Calculated properties

compound  symmetry  theory  result
Cu-Au-Ga compound CuAu5Ga2  Pbam, no. 55  DFT (r2SCAN)  ε_2 at 0.5 eV excluding the intraband (Drude) term 131; ε_2 at 0.75 eV excluding the intraband (Drude) term 67; ε_2 at 1 eV excluding the intraband (Drude) term 38; ε_2 at 1.25 eV excluding the intraband (Drude) term 30; ε_2 at 1.5 eV excluding the intraband (Drude) term 26; ε_2 at 2 eV excluding the intraband (Drude) term 19
copper palladium sulfide CuPdS2  Pmna, no. 53  DFT (r2SCAN)  ε_2 at 0.5 eV excluding the intraband (Drude) term 8.8; ε_2 at 0.75 eV excluding the intraband (Drude) term 7.0; ε_2 at 1 eV excluding the intraband (Drude) term 4.6; ε_2 at 1.25 eV excluding the intraband (Drude) term 6.5; ε_2 at 1.5 eV excluding the intraband (Drude) term 14; ε_2 at 2 eV excluding the intraband (Drude) term 11
Pt-Ti-Al compound Pt2TiAl  I4/mmm, no. 139  DFT (r2SCAN)  ε_2 at 0.5 eV excluding the intraband (Drude) term 14; ε_2 at 0.75 eV excluding the intraband (Drude) term 23; ε_2 at 1 eV excluding the intraband (Drude) term 22; ε_2 at 1.25 eV excluding the intraband (Drude) term 20; ε_2 at 1.5 eV excluding the intraband (Drude) term 20; ε_2 at 2 eV excluding the intraband (Drude) term 18
titanium zinc silicide TiZn2Si  P4/mmm, no. 123  DFT (r2SCAN)  ε_2 at 3 eV excluding the intraband (Drude) term 17; ε_2 at 5 eV excluding the intraband (Drude) term 15
Bi4C3Sc10  I4/mmm, no. 139  DFT (r2SCAN)  ε_2 at 0.5 eV excluding the intraband (Drude) term 40; ε_2 at 0.75 eV excluding the intraband (Drude) term 20; ε_2 at 1 eV excluding the intraband (Drude) term 25; ε_2 at 1.25 eV excluding the intraband (Drude) term 18; ε_2 at 1.5 eV excluding the intraband (Drude) term 11; ε_2 at 2 eV excluding the intraband (Drude) term 7.9
antiperovskite AlCCo3  -  DFT (r2SCAN)  ε_2 at 3 eV excluding the intraband (Drude) term 8.5; ε_2 at 5 eV excluding the intraband (Drude) term 8.1
Mg-Zr-Ag compound Mg2Zr2Ag  I4/mmm, no. 139  DFT (r2SCAN)  ε_2 at 0.5 eV excluding the intraband (Drude) term 41; ε_2 at 0.75 eV excluding the intraband (Drude) term 39; ε_2 at 1 eV excluding the intraband (Drude) term 41; ε_2 at 1.25 eV excluding the intraband (Drude) term 39; ε_2 at 1.5 eV excluding the intraband (Drude) term 35; ε_2 at 2 eV excluding the intraband (Drude) term 21
strontium silver silicide SrAgSi3  I4mm, no. 107  DFT (r2SCAN)  ε_2 at 3 eV excluding the intraband (Drude) term 17; ε_2 at 5 eV excluding the intraband (Drude) term 7.0
CSe2Ta2  R-3m, no. 166  r2SCAN+rVV10  ε_2 at 3 eV excluding the intraband (Drude) term 10; ε_2 at 5 eV excluding the intraband (Drude) term 9.7
lanthanum yttrium magnesium oxide La2YMgO  P4/mmm, no. 123  r2SCAN+rVV10  ε_2 at 3 eV excluding the intraband (Drude) term 6.6; ε_2 at 5 eV excluding the intraband (Drude) term 3.4
Sc-Mg-Ni compound Sc3Mg2Ni3  P6_3/mcm, no. 193  DFT (r2SCAN)  ε_2 at 0.5 eV excluding the intraband (Drude) term 73; ε_2 at 0.75 eV excluding the intraband (Drude) term 63; ε_2 at 1 eV excluding the intraband (Drude) term 51; ε_2 at 1.25 eV excluding the intraband (Drude) term 27; ε_2 at 1.5 eV excluding the intraband (Drude) term 25; ε_2 at 2 eV excluding the intraband (Drude) term 16
tetragonal erbium disilicide  -  DFT (r2SCAN)  ε_2 at 3 eV excluding the intraband (Drude) term 13; ε_2 at 5 eV excluding the intraband (Drude) term 9.7
LaPd3Al2  P6/mmm  DFT (r2SCAN)  ε_2 at 3 eV excluding the intraband (Drude) term 9.0; ε_2 at 5 eV excluding the intraband (Drude) term 7.4
ordered Hf0.25Ti0.75  P6_3/mmc, no. 194  DFT (r2SCAN)  ε_2 at 0.5 eV excluding the intraband (Drude) term 32; ε_2 at 0.75 eV excluding the intraband (Drude) term 49; ε_2 at 1 eV excluding the intraband (Drude) term 40; ε_2 at 1.25 eV excluding the intraband (Drude) term 34; ε_2 at 1.5 eV excluding the intraband (Drude) term 32; ε_2 at 2 eV excluding the intraband (Drude) term 27
kagome potassium vanadium antimonide  -  r2SCAN+rVV10  ε_2 at 3 eV excluding the intraband (Drude) term 12; ε_2 at 5 eV excluding the intraband (Drude) term 10
Y-Ru compound Y2Ru3  Cmce, no. 64  DFT (r2SCAN)  ε_2 at 3 eV excluding the intraband (Drude) term 21; ε_2 at 5 eV excluding the intraband (Drude) term 7.6